Compound; Symmetry; Case; experimental value; Theory; Remark; Result
α-cristobalite SiO2(101) with 4.9 single silanols per nm²; -; etch step (*O)3Si(CH3) + O(g) → (*O)3Si(CH2•) + OH(g) (O• taking H), 1.63 nm² cell; -; transition-state theory on ωB97M-V//r²SCAN+rVV10; "r2SCAN+rVV10 missed its lab check on barriers; semilocal DFT tends to lower or remove radicals' barriers"; "log10 of the rate of crossing the barrier in s⁻¹ (from the gas at 1 Torr, per free site, 25 °C) 2.5; log10 of the rate of crossing the barrier in s⁻¹ (from the gas at 1 Torr, per free site, 250 °C) 3.2; log10 of the rate of crossing the barrier in s⁻¹ (from the gas at 1 Torr, per free site, 600 °C) 3.6; log10 of the rate constant of crossing the barrier in s⁻¹ (from the adsorbed state, 25 °C) 8.6"
reaction Ir(Me-amd)(CO)2* → Ir(Me-amd)(CO)* + CO* on Si-terminated IrSi(011) (axes b < a < c); -; Me-amd: N,N'-dimethylacetamidinate; -; harmonic transition-state theory on optB88-vdW//rev-vdW-DF2; the same calculation in rev-vdW-DF2 missed its lab check on barriers; "log10 of the forward rate constant in s⁻¹ (200 °C) 7.9; log10 of the forward rate constant in s⁻¹ (300 °C) 8.9; log10 of the forward rate constant in s⁻¹ (400 °C) 9.6; log10 of the backward rate constant in s⁻¹ (300 °C, per site at unit coverages) 4.8; log10 of the reaction probability per collision from the gas (300 °C) 0.0"
hydrolytic Si–N scission by the acid H₃O⁺(aq) in a Si(NH₂)₂F-NHSiH₃ cluster representing silicon nitride; -; 2 further explicit waters, etchant at 1 mol/L, associative path; -; LC-ωPBE-D3(BJ)/SMD//B3LYP-D4; this method missed its lab check; "Gibbs energy of the third intermediate relative to the separated reactants (adduct, 25 °C) -63.4 kJ/mol; Gibbs energy of the fourth transition state relative to the separated reactants (2 H transfers, 25 °C) -44.5 kJ/mol; Gibbs energy of the fourth intermediate relative to the separated reactants (adduct, 25 °C) -111.8 kJ/mol; Gibbs energy of the fifth transition state relative to the separated reactants (Si-N breaks, 25 °C) -88.6 kJ/mol; Gibbs energy of the product complex relative to the separated reactants (25 °C) -120.5 kJ/mol"
CoSi₂ (cobalt disilicide); Fm-3m, cubic; vacancy-assisted Ag migration, on Si's site, paired with a vacancy of Si; -; optB86b-vdW on r²SCAN geometries; "not checked against measurements; a structure wasn't relaxed in its final electronic state; an upper bound; activation energies built on it missed their lab check"; "migration barrier (in all three dimensions) 1.44 eV; top of the highest hop in which the guest moves (above the lowest guest-vacancy pair) 1.26 eV"
bare Cu(111); -; "reaction MoCl5 → MoCl4* + Cl* at a full inhibitor layer of acetic acid (bound by AcOH → C2H3O2* + ½ H2; 6.7 per nm²), less one molecule per cell,, 1.48 nm² cell"; -; r²SCAN+rVV10; "not checked against measurements; the inhibitors move aside, over an unknown barrier"; reaction energy (from the separated reactants to the adsorbed products) -2.79 eV
amorphous In₂O₃; -; "O atom (bonded to 4 In; 2.75 Å from the defect) at interstitial H (charge -1; as H on metal; nearest metals In at 1.8 Å, In at 2.3 Å, In at 2.5 Å, In at 2.5 Å and In at 3.2 Å)"; -; LAK on r²SCAN geometries; "such values missed their lab check; a learned potential made the glass; usually not the lowest form at this charge"; quadrupole coupling C_Q of ¹⁷O 4.48 MHz
amorphous oxide with a metal composition of In:Ga:Zn = 1:3:6; -; "O atom (neighbours Ga at 1.85 Å (which has 4 O), Ga at 1.85 Å (4 O), Zn at 2.02 Å (3 O); 3.46 Å from the defect) at an O vacancy (charge 0; the missing O was bonded to 1 Ga and 2 Zn; nearest metals Ga at 1.5 Å, Zn at 1.6 Å, Zn at 2.6 Å, Ga at 2.9 Å and Zn at 3.7 Å)"; -; HSE06 on r²SCAN geometries; "such values missed their lab check; a learned potential made the glass; includes a lasting rearrangement of the glass"; "quadrupole coupling C_Q of ¹⁷O 4.56 MHz; field-gradient asymmetry η 0.74"
gaseous RuOBr3; -; name: tribromooxoruthenium; -; B2GP-PLYP-D3(BJ)//ωB97X-D3(BJ); not checked against measurements; "vertical ionization energy 9.17 eV; adiabatic ionization energy 9.01 eV; vertical electron affinity 3.25 eV; adiabatic electron affinity 3.63 eV"
diamond (carbon); -; substitutional Hf impurity (HfC), neutral; -; HSE06 hybrid DFT; from a small supercell, whose images affect the defect strongly; "on-site force constant of Hf (softest direction) 24.8 eV/Å²; on-site force constant of Hf (intermediate direction) 72.1 eV/Å²; on-site force constant of Hf (stiffest direction) 72.1 eV/Å²"
amorphous InGaZnO₄; -; O atom (bonded to 2 In and 1 Ga at 1.84 to 2.17 Å), defect-free, quenched sample 4; -; HSE06 on r²SCAN geometries; "such values missed their lab check; a learned potential made the glass"; quadrupole coupling C_Q of ¹⁷O 5.66 MHz
GaAs (gallium arsenide); -; substitutional vanadium on the Ga site, net spin 2 μB at charge 0 and 3 μB at charge -1; -; r2SCAN meta-GGA; "one charge would lose its carrier to a band; such values missed their lab check"; "relaxation energy (charge 0, from the geometry of charge -1) 0.15 eV; Huang Rhys factor (charge 0, from the geometry of charge -1) 11; effective phonon energy (charge 0, along the 0/-1 configuration coordinate) 13 meV; relaxation energy (charge -1, from the geometry of charge 0) 0.13 eV; Huang Rhys factor (charge -1, from the geometry of charge 0) 9.9; effective phonon energy (charge -1, along the 0/-1 configuration coordinate) 13 meV"
gaseous GeMe3(OiPr); -; -; -; PBE0-D3(BJ); -; "shortest Ge-C distance (centre to ligand) 1.935 Å; longest Ge-C distance (centre to ligand) 1.946 Å; Ge-O distance (centre to ligand) 1.789 Å; intrinsic atomic orbital charge on the central Ge 1.21 e; Bader charge on the central Ge 1.83 e"
famatinite-type Cu₃SbSe₄; -; -; a = 5.654, c = 11.256 Å (tetragonal); r2SCAN meta-GGA; -; "lattice constant a 5.664 Å; lattice constant c 11.289 Å"
a-Si₃N₄ surface bearing 4.3 NH₂ groups and 4.3 NH groups per nm²; -; "reaction [C5HF6O2]* + Hf(NMe2)4 → NMe2* + [C5HF6O2]Hf(NMe2)3 (Hf(NMe2)4 = tetrakis(dimethylamido)hafnium) at a full inhibitor layer of hexafluoroacetylacetone (enol) (bound by Hhfac + NH2* → C5HO2F6* + NH3; 1.7 per nm²), 1.16 nm² cell, gas at 10 Pa"; -; transition-state theory on r²SCAN+rVV10; "not checked against measurements; its edge-sharing tetrahedra may be unusually reactive; one patch of a glass that a learned potential made; the slab has a lower form; with estimated vibrations"; "log10 of the net rate per site in s⁻¹, ignoring competing reactions (150 °C) -22.3; log10 of the net rate per site in s⁻¹, ignoring competing reactions (250 °C) -19.3; log10 of the net rate per site in s⁻¹, ignoring competing reactions (350 °C) -17.3"
hydroxylated monoclinic ZrO₂ (-111) surface with a bridging OH density of 4.5 nm⁻²; -; "HfCl4 adsorbed on a full inhibitor layer of butylphosphonic acid (bound by BuPO3H2 + OH* → PC4H10O3* + H2O; 4.5 per nm²), 1.33 nm² cell"; -; optB88-vdW//r²SCAN+rVV10; "not checked against measurements; includes a rearrangement of the surface; the reference layer relaxed to a lower form"; molecular adsorption energy (negative if bound) -1.28 eV
amorphous Ga-Zn oxide (Ga:Zn = 1:1); -; "O atom (bonded to 2 Ga and 1 Zn; 3.46 Å from the defect) at interstitial H (charge -1; as H on metal; nearest metals Zn at 1.7 Å, Zn at 1.9 Å, Zn at 2.3 Å, Zn at 2.8 Å and Zn at 3.0 Å)"; -; r2SCAN meta-GGA; "not checked against measurements; a learned potential made the glass; usually not the lowest form at this charge; includes a lasting rearrangement of the glass; without the cell's charged background, about 0.2 eV higher per unit of positive charge; with the core hole its sign may differ"; "initial-state O 1s binding-energy shift (relative to its element's mean in the defect-free film) -0.12 eV; initial-state O 1s binding-energy shift (relative to the same atom without the defect) 0.04 eV"
cyclo-CH₂CH₂CH₂CH₂CH₂CH₂ adsorption structure on W(110); -; -; -; rev-vdW-DF2; -; C-C bond length within the adsorbate 1.53 Å
decomposition of surface-bound IrF₅ to surface-bound IrF₄ and fluorine adatom on Ir(111); -; -; -; r²SCAN+rVV10//rev-vdW-DF2; this method puts whole depositions too far uphill; reaction energy (each species adsorbed separately) -0.21 eV
gas-phase dissociative ionization e⁻ + AlMe(OH) → Al(OH)⁺ + CH3 + 2 e⁻; -; -; -; PBE0-D3(BJ)//ωB97X-D3(BJ); not checked against measurements; thermochemical threshold energy at 0 K 10.40 eV
P21/c monoclinic phase of HfO₂ with Ca dopants at 6.25% of cation sites and charge-neutralizing O vacancies at 3.12% of sites; -; clamped to the polar phase's (001) plane at -2% biaxial strain, in its own lowest orientation, one quasi-random Hf30Ca2O62 cell; -; GGA-PBEsol; not checked against measurements; "shortest edge of the pseudocubic cell 4.921 Å; middle edge of the pseudocubic cell 5.133 Å; longest edge of the pseudocubic cell 5.374 Å"
Mg adatom on free-standing 1L 1H-WSe₂ with a V_W + 3V_Se defect complex of adjacent sites, cut from the upper face; -; -; -; HSE06+rVV10 on r²SCAN+rVV10 geometries; "not checked against measurements; leaving the opening costs more"; "barrier to pass through the sheet from where it lands (from above) 0.40 eV; barrier to pass through the sheet from where it lands (from below) 0.08 eV"
FeSi₂ (iron disilicide); P4/mmm, tetragonal; randomly placed Fe atoms on Si sites, 6.2 per 100 lattice sites, or 9% of the Si sites, begun with parallel moments; -; GGA-PBEsol; -; "typical distance from Fe to the nearest Fe 2.49 Å; typical distance from Fe to the nearest Si 2.30 Å; typical distance from Si to the nearest Si 2.36 Å"
gaseous TiOCl; -; name: chlorooxotitanium; -; ωB97M-V//ωB97X-D3(BJ); "not checked against measurements; unsure, as CCSD(T) disagrees"; vertical ionization energy 8.79 eV
reaction MoF* → Mo* + F* on Mo/N-terminated β-Mo2N(001); -; -; -; harmonic transition-state theory on r²SCAN+rVV10//rev-vdW-DF2; the same calculation in rev-vdW-DF2 missed its lab check on barriers; "log10 of the forward rate constant in s⁻¹ (200 °C) 1.0; log10 of the forward rate constant in s⁻¹ (300 °C) 3.0; log10 of the forward rate constant in s⁻¹ (400 °C) 4.4; log10 of the backward rate constant in s⁻¹ (300 °C, per site at unit coverages) 9.7"